Calculated properties

Rb4ThMo4O16 in C2/c, Ho on Th's site by r2SCAN with HSE06 band edges => no-phonon line energy for electron trapping by the defect in charge state 0 3.69 eV, relaxation energy for electron capture in charge state 0 1.51 eV, average phonon energy for electron capture in charge state 0 50 meV, classical NMP barrier (e⁻ capture, initial charge state 0) 0.79 eV, luminescence band maximum for radiative capture of an electron by the defect with charge 0 2.18 eV, 300 K emission peak width (FWHM) for capture of a CBM electron by the 0 charge state 0.75 eV
SrPtGe in P213, (100) surface, ending in Ge over Sr by r2SCAN meta-GGA => work function φ 3.44 eV
Bi12Ge0.667Sn0.333O20 in No. 197, chemically disordered alloy by r2SCAN meta-GGA => alloy mixing energy E_mix 0.2 meV per atom, solid-solution interaction parameter W 0.023 eV per shared site, mass density 9.09 g/cm^3, relative excess volume V^E/V_Vegard 0.0 %
Ag4CdSi2S7 in No. 9, In(Cd) by r2SCAN with HSE06 band edges => number of unpaired spins in charge state +1 0.00, number of unpaired spins in charge state 0 1, number of unpaired spins in charge state -1 0.00